compound	symmetry	system	theory	computed widest gap in the density of states around EF [eV]	computed energy gap between occupied and unoccupied states [eV]
Y₃Sc₂InN₆	P2/m	In(Sc)⁰ defect, 24-atom host supercell	HSE06	1.892	1.892
NaTl₂AlF₆	Fm3̄m	Tl(Al)⁰ defect, 40-atom host supercell	CAM-B3LYP	7.635	7.635
MgSnP₂O₈	C2/m	Ge(P) defect, substitution level 1/6	r²SCAN	2.766	0.949
Al₅P₄As	Cm	-	HSE06	2.163	2.163